cubic Ru₄Cu₃PrO₁₂ [Im3̄, No. 204] was studied in DFT-r2SCAN, where its site-averaged Cu spin moment (incl. induced contributions) equals 0.72 Bohr magnetons and its site-averaged Ru spin moment (incl. induced contributions) equals 1.75 Bohr magnetons.